DFT results

Compound & Space group & System & Theory & Remark & Result \\
\hline
Al(0 0 1) slab & Fm3̄m & film thickness 6.0 Å & LDA & - & density of states within about 0.2 eV of the Fermi energy 0.442 states/eV per atom \\
ScZn₂ & P6₃/mmc & Mg-on-Zn substitution (6-fold site), 1 of 24 replaced & HSE06 & - & density of states within about 0.4 eV of the Fermi energy 0.584 states/eV per atom \\
Y₃Ru₂In & P4/mmm & - & HSE06 & - & calculated VBM–CBM gap 0.00 eV \\
Hf₂Zr₂NbN₅ & I4mm & - & PBEsol & - & second-order elastic constant C33 609.4 GPa; second-order elastic constant C44 117.0 GPa; VRH Poisson's ratio 0.256; polycrystalline longitudinal elastic wave velocity v_l 7.019 km/s; polycrystalline transverse sound velocity 4.017 km/s; Debye temperature Θ_D from the average sound velocity 590.7 K \\
Mg₃Cd₃S₅Te & Cm & P-on-S substitution (site 3 of 5), 1 of 15 replaced & HSE06 & doubtful & calculated widest DOS gap near the Fermi level E_F 1.760 eV; net spin magnetic moment per cell 0.000 Bohr magnetons; highest spin moment of any atom 0.137 Bohr magnetons \\
Ta₅W₄Ru & - & slab model of the (110) surface, thickness of about 9 Å, with substitution of the outermost Ru by Ni & HSE06 & - & density of states within about 0.2 eV of the Fermi energy 0.603 states/eV per atom \\
Ti₂In₂N(101̄1) slab & R3̄m & film thickness 8.1 Å & PBEsol & - & E_surf 1.77 J m⁻² \\
Rb2TeBrCl3I2 & Cm & - & PET-MAD-S 1.6 (machine-learned potential) & - & K_0 10 GPa \\
Nb2WMoSi8 & Cmm2 & - & PBEsol & - & density of states within about 0.4 eV of the Fermi energy 0.264 states/eV per atom \\
ZrNbIr10 & C2/m & - & MACE-MPA-0 (machine-learned potential) & - & ΔE_f -0.37 eV/atom \\
TiAu₄(1 0 1) slab & I4/m & film thickness 10.1 Å & PBEsol & - & workfunction 5.15 eV \\
LaCuO₃ & P2₁/c & neutral Cu monovacancy, 40-atom cell, μ_i = μ_i(pure element) & PBEsol & - & ΔE_f 4.39 eV \\